DFT results

| formula | symmetry | functional | remark | result |
|---|---|---|---|---|
| Ga3IrTi6 | #11 | DFT-r2SCAN | - | DOS at the Fermi level (SOC included) 0.53 per eV per atom |
| Au6Bi2Si | #225 | DFT-r2SCAN | - | 5d-projected electron count per Au site in the occupied bands 9.7; Au 5d-band center vs. E_F (occupied states) -4.70 eV; 3p-projected electron count per Si site in the occupied bands 3.1; Si 3p-band center vs. E_F (occupied states) -4.33 eV; 6s-projected electron count per Bi site in the occupied bands 2.0; Bi 6s-band center vs. E_F (occupied states) -11.14 eV |
| Al3Mn4W | #123 | DFT-r2SCAN | - | modulus of rigidity (G) 103 GPa; Young's modulus 251 GPa; negative ratio of transverse to axial strain 0.21; crystal density 7.61 g cm⁻³; K 143 GPa; universal elastic anisotropy index 0.53 |
| GeTe3Zr | #62 | DFT-HSE06 | - | calculated smallest direct band-gap energy E_g,dir 0.41 eV; bandgap calculated with spin–orbit coupling (SOC) 0.26 eV; calculated smallest same-k valence-to-conduction gap with SOC 0.26 eV |
| BaCu2F6 | #11 | DFT-r2SCAN | - | C46 9.3 GPa |
| Br8Cs3Cu2Mn | #164 | r2SCAN+U+rVV10 | - | calculated full band gap of the gapped spin channel 3.44 eV |
| CaPt2Sn4Sr | #38 | DFT-r2SCAN | - | V_zz at the Sr nucleus -5.16 ×10²¹ V/m²; quadrupole asymmetry parameter for strontium 0.91; magnitude of the Sr quadrupole coupling constant 38.0 MHz; highest NQR transition frequency for Sr 5.89 MHz; V_zz at the Ca nucleus -2.01 ×10²¹ V/m²; quadrupole asymmetry parameter for calcium 0.78 |
| La5N6Y | #12 | r2SCAN shifted to the HSE06 gap | - | calculated E_onset − E_g 0.08 eV; E_onset (direct absorption, α = 10/μm) 1.08 eV; coefficient of direct absorption for 589 nm light 17 per μm; theoretical maximum power conversion efficiency of a 0.5 μm thick solar cell from direct absorption 25.6 % |
| Rh6ScTi | #123 | DFT-r2SCAN | - | N(E_F) 0.91 per eV per atom |
| Ca3CuGe2In3 | #189 | DFT-r2SCAN | - | C11 107 GPa; C12 33.9 GPa; C13 30.0 GPa; C33 109 GPa; C44 46.4 GPa |
| CsF4KSn | #107 | r2SCAN+rVV10 | - | V_zz at the Cs nucleus 9.17 ×10²¹ V/m²; quadrupole asymmetry parameter for cesium 0.00; magnitude of the Cs quadrupole coupling constant 0.761 MHz; highest NQR transition frequency for Cs 0.163 MHz; V_zz at the K nucleus -2.69 ×10²¹ V/m²; quadrupole asymmetry parameter for potassium 0.00 |
| AgMnS4Zn2 | #121 | DFT-r2SCAN | metallic, and in good metals electrons carry most of the heat | Pugh's ductility index (B/G) 3.86; speed of longitudinal sound waves 4.70 km/s; transverse sound velocity 2.06 km/s; average sound speed v_avg 2.33 km/s; θ_D 253 K; glass limit of κ_lat 0.65 W/mK |